First-principles data

When LaScAu4In2 (space group R-3m, No. 166) is calculated with DFT (r2SCAN), the resistivity × MFP, worst axis is 15.8 ×10⁻¹⁶ Ω m².